Computed values

compound  space group  functional  elastic stiffness constant C44 [GPa]  elastic stiffness constant C55 [GPa]  elastic stiffness constant C66 [GPa]  elastic stiffness constant C14 [GPa]  elastic stiffness constant C15 [GPa]  elastic stiffness constant C16 [GPa]
AuSeO3  P-1, triclinic  r2SCAN+rVV10  19.1  35.3  13.4  -4.5  -11.4  2.4